Computed values

an unsupported (001) nanosheet comprising 6 cationic layers of antipolar Pbca-Hf0.5Zr0.5O2 (indexed with a 10.0 × 5.2 × 5.1 Å unit cell, Hf and Zr alternating plane by plane, unpassivated faces, 1 Sr at Hf sites plus 1 vacant O site per 53 Å² cell, dopants in the next-to-outermost cation layer) was studied in r²SCAN+rVV10 (remark: not checked against measurements; includes a lasting rearrangement of the host), where its energy to dissolve NaCl-structure SrO in the host and precipitate monoclinic HfO2 equals -0.144 eV per Sr and its ΔE_vac(doped) − ΔE_vac(undoped) with ΔE_vac taken as dopant-side face minus far face equals 2.04 eV.